a-GaZnO (Ga:Zn = 5:1), Ga atom (neighbours O at 1.80, 1.86 and 1.94 Å; H at 1.55 Å; nearest metal Ga at 2.84 Å; 1.55 Å from the defect) at interstitial H (charge -1; as H on metal; nearest metals Ga at 1.5 Å, Zn at 2.1 Å, Ga at 2.5 Å, Ga at 2.8 Å and Ga at 2.9 Å) by HSE06 ΔSCF on r2SCAN geometries (remark: not checked against measurements; a learned potential made the glass; usually not the lowest form at this charge; without the cell's charged background, about 0.2 eV higher per unit of positive charge) -> Ga 2p XPS binding energy shift vs. the mean over Ga atoms in the defect-free film -0.36 eV
complex of one oxygen vacancy and 2 hydrogen atoms near the interface of amorphous Al$_{2}$O$_{3}$ on single-layer WSe$_{2}$, 1.7 Å into the a-Al$_{2}$O$_{3}$ from interface 1 by TASK (remark: one site in one model; one charge is only metastable; the passivant doesn't stay bonded at the defect; a nearby site is lower; a lower state of another sort isn't counted; includes a wider rearrangement of the stack; an unsure charge correction; the same calculation in HSE06 missed its lab check) -> defect level (+4/+2) above the valence band edge of monolayer WSe$_{2}$ -0.49 eV
reaction Ir(acac)(CO)$_{2}$* → Ir(CH$_{3}$C(O)CC(CH$_{3}$)O)(CO)$_{2}$* + H* on Ir(111) precovered with 23.0 B per nm², 1.61 nm² cell, acac: acetylacetonate by harmonic transition-state theory on RPBE//rev-vdW-DF2 (remark: the layer has a lower arrangement that the search missed; the search may have missed a lower arrangement of the layer; may be too fast, as any rise to the separated fragments isn't counted) -> log10 k$_{fwd}$ (s⁻¹) at 200 °C -9.7, log10 k$_{fwd}$ (s⁻¹) at 300 °C -5.5, log10 k$_{fwd}$ (s⁻¹) at 400 °C -2.6, log10 of the reactive uptake coefficient per gas-surface collision at T = 300 °C -21.1
bare Cu(100), surface Cu atom (bonded to 8 Cu, and to F of the adsorbate; 0.1 Å above the adsorbate-free surface's top heavy atom; one of 4 alike) beside reacted F2 (split into 2 × F (on Cu)), coverage 0.99 per nm² by r2SCAN on r2SCAN+rVV10 geometries (remark: other products may be lower) -> ground-state partial charge on Cu from Bader analysis 0.25 e, Bader charge on Cu in the core-hole state, including the charge of the hole 0.73 e
the reaction CH3CH2I* → C2H5* + I* on Ru(0001) precovered with 1.3 hfac per nm², 1.59 nm² cell, hfac: hexafluoroacetylacetonate by rev-vdW-DF2 (remark: not checked against measurements) -> reaction energy with each species adsorbed separately -1.51 eV
cubic La$_{2}$O$_{3}$ (space group Ia-3, #206), Pd substitutional on La, Wyckoff 8a site, 6-fold coordinated by O, mean neighbour distance 2.45 Å by DD-RSH-CAM -> closest palladium–oxygen distance, charge state -2 2.12 Å, Pd off-site displacement, q = -2 1.22 Å, closest palladium–oxygen distance, charge state -3 2.09 Å, Pd off-site displacement, q = -3 1.48 Å
bixbyite In2O3 (space group Ia-3), Co on In's site, on the In site with 6 O neighbours at a mean 2.18 Å, net spin 3 μB at charge +1 and 4 μB at charge 0, in a metastable form at charge +1 by HISS (remark: the host also self-traps holes; such values missed their lab check) -> E$_{abs}$ for hole photoemission to the valence band from q = +1 (vertical) 1.78 eV
an extra N atom in amorphous Ru37Ta37N26, in one cell, at the highest saddle of the easiest endless path, with nearby atoms Ta 1.93, Ru 1.98, Ta 2.12 Å away, without zero-point energy by RPBE on rescaled r2SCAN geometries (remark: not checked against measurements; exchange with the host's own atoms wasn't searched, and may be easier; for H in metallic glasses such barriers are mostly above the measured ones; a learned potential made the glass) -> permeation activation energy (per atom, referenced to gas-phase N$_{2}$) 1.28 eV, activation energy for diffusion 2.12 eV
gas-phase dissociation Ti(NEt2)4 → Ti(NEt2)3 + NEt2 by B2GP-PLYP-D3(BJ)//ωB97X-D3(BJ) (remark: not checked against measurements) -> bond dissociation energy at 0 K 3.59 eV
surface reaction Pt(CH$_{3}$)$_{2}$(CO)$_{2}$_ads → Pt(CH$_{3}$)$_{2}$(CO)_ads + CO_ads over Pt(111) by harmonic transition-state theory on rev-vdW-DF2 (remark: this method missed its lab check on barriers) -> log10 k$_{fwd}$ (s⁻¹) at 200 °C 12.1, log10 k$_{fwd}$ (s⁻¹) at 300 °C 12.3, log10 k$_{fwd}$ (s⁻¹) at 400 °C 12.5, log10 of the reverse reaction rate per site in s⁻¹ at unit coverages and 300 °C 9.2, log10 of the reactive uptake coefficient per gas-surface collision at T = 300 °C 0.0
a shorted capacitor of wurtzite Al0.67Sc0.33N (0001) between Pt(111) electrodes, 8 cation planes thick, ordered alloy with zigzag chains of the rarer cation, fcc Pt strained to fit the film, abrupt single-domain model, with Sc in place of all the outermost cations at its top interface, polarized away from the top interface by TASK on r2SCAN+rVV10 geometries (remark: not checked against measurements) -> Φ$_{n}$(top interface) − Φ$_{n}$(stoichiometric top interface) 0.42 eV
amorphous 1:4:1 indium-gallium-zinc oxide, Ga atom (bonded to 4 O; 2.81 Å from the defect) at interstitial H (charge -1; as a hydroxyl; nearest metals Zn at 2.3 Å, Ga at 2.3 Å, In at 2.5 Å, Ga at 2.8 Å and Ga at 3.0 Å) by LAK on r2SCAN geometries (remark: such values missed their lab check; a learned potential made the glass; metals trap two of the electrons, and in HSE06 such forms are almost never as stable as charge +1) -> ⁷¹Ga quadrupolar coupling constant C_Q -12.6 MHz
InGaZnO4 (space group P2/m), Sn on Ga's site next to a vacancy of Ga, with its cations ordered, net spin 1 μB at charge +1 and 2 μB at charge 0, in a metastable form at charge +1 by HSE06 (remark: may be a broken-symmetry spin state; one charge is never the lowest (negative U); the spin is unsure; from an extrapolated curve; such barriers missed their lab check, and real ones can be far lower) -> classical barrier for hole capture at charge state 0 (configuration-coordinate diagram) 0.02 eV, ΔE$_{b}$ for h⁺ capture (Marcus), initial charge state 0 0.02 eV
ZnSe, Ir substitutional on Zn by DD-RSH-CAM -> maximum stable charge state 2 e, lowest stable defect charge state -1 e
diamond(100)-(2×1), with one H on each dimer atom, after replacing 1.0 H per nm² by F, 1.01 nm² surface cell by r2SCAN+rVV10 (remark: from a provisional projection) -> bond-averaged F-C ICOHP for added F atoms with C coordination number 1 -11.18 eV, mean BO(F–C) by ICOBI, added F bonded to 1 C 0.84
gaseous InMe2(OCH2CF3), name: dimethyl(2,2,2-trifluoroethoxo)indium by G0W0@ωB97X-D3(BJ)//ωB97X-D3(BJ) (remark: not checked against measurements) -> binding energy of the occupied level numbered 2 from the HOMO, degenerate sets counted once 10.1 eV, binding energy of the occupied level numbered 3 from the HOMO, degenerate sets counted once 10.4 eV, binding energy of the occupied level numbered 4 from the HOMO, degenerate sets counted once 12.5 eV, binding energy of the occupied level numbered 5 from the HOMO, degenerate sets counted once 14.1 eV, binding energy of the occupied level numbered 6 from the HOMO, degenerate sets counted once 14.2 eV, binding energy of the occupied level numbered 7 from the HOMO, degenerate sets counted once 14.3 eV
adsorbed bismuth cluster of 4 atoms on clean RuO$_{2}$(110), minimum-energy configuration found, non-reacted with the surface by PBEsol (remark: the same calculation in r2SCAN+rVV10 missed its lab check; the slab's magnetism may be an artefact) -> binding energy per atom relative to isolated adatoms (positive = bound) 0.48 eV, reaction energy for cluster(N) → cluster(N−1) + isolated adatom, all adsorbed 0.45 eV, per-atom atomization energy of the supported cluster, to free atoms and the bare surface 3.21 eV, dissociation energy into adsorbed 2-atom and 2-atom clusters 0.09 eV
orthorhombic HfO$_{2}$ (space group Pca2$_{1}$, #29), complex formed by an O-site vacancy and a S substitutional on O, most stable configuration on the diffusion path by r2SCAN (remark: a rival form or path lies close; not checked against measurements) -> P$_{min}$ (q = 0), lowest principal value of the elastic dipole tensor P$_{ij}$ (P > 0 for expansion) -1.3 eV, middle principal value of the elastic dipole tensor P$_{ij}$ at q = 0 (positive = expands the crystal) 8.8 eV, largest principal value of the elastic dipole tensor in charge state 0 (positive for lattice expansion) 21.6 eV
(001) facet of monoclinic ZrO$_{2}$ hydroxylated to 7.5 bridging OH sites per nm², band of the Zr-O stretch of O bonded to Mo and Zr (one mode per cell) at the reacting site after the step O-H* + MoO2Cl2 → O-MoO2Cl* + HCl, cell area 1.1 nm² by PBEsol (remark: such values missed their lab check in r2SCAN+rVV10; the product may have lower forms; less sure, as it couples to atoms that were held) -> harmonic vibrational wavenumber ν̃ 403 cm^-1
amorphous SiO2 with 4.1 OH per nm², band of the torsion of OH bonded to Si (the lower in wavenumber of 2 such; one mode per cell) at the reacting site after the step O-H* + SiMe3(OEt) → O-SiMe2(OEt)* + CH4, 1.5 nm² cell by PBEsol (remark: not checked against measurements; one small patch, and a learned potential made the glass; the product may have lower forms; rough, from few k-points) -> integrated IR absorption intensity per cell, summed over both in-plane polarisations 56 km/mol
2H-WSe$_{2}$ (space group P6$_{3}$/mmc, #194), H interstitial defect, net magnetization 0 μB (q = +1), 1 μB (q = 0) by HSE06 (remark: such values missed their lab check) -> reorganization energy in charge state +1, from the optimized geometry of charge state 0 0.39 eV, Huang–Rhys factor in charge state +1, starting from the geometry of charge state 0 23, ħω_eff, charge state q = +1, along the +1/0 configuration coordinate 17 meV, ħω_eff, charge state q = 0, along the +1/0 configuration coordinate 12 meV, luminescence band width at 0 K for capture of a hole by the defect with charge 0 0.17 eV
amorphous ZrO$_{2}$ layer between (001)-oriented TiN electrodes with an additional 5.2 oxygen atoms per square nanometre, added O atom (bonded to 5 Ti at 2.00 to 2.31 Å; in the electrode's outer plane) at O on N's site (in the electrode's outer plane) in a stack by r2SCAN ΔSCF (remark: atoms' shifts narrowly missed their lab check; one small model of the interface; the shift's zero is unsure by a few tenths of an eV) -> E$_{B}$(O 1s) − ⟨E$_{B}$⟩(O 1s in defect-free amorphous ZrO$_{2}$, 3–5.5 Å from the metal) 0.44 eV
an O vacancy holding one H in amorphous In-Hf-Zn oxide (In:Hf:Zn = 3:1:2), charge 0, with H bonded to Zn at 1.62 Å, In at 2.18 Å, and 2.83 Å from the nearest O by r2SCAN (remark: a learned potential made the glass) -> Bader charge of H -0.38 e
C on O's site near the interface of amorphous SiO2 on amorphous InGaZnO4 (model 2), 1.9 Å into the amorphous InGaZnO4 from interface 1 by HSE06 (remark: one site in one model; shallow levels aren't counted; includes a wider rearrangement of the stack) -> equilibrium charge state over the entire bandgap of amorphous InGaZnO$_{4}$ 6 e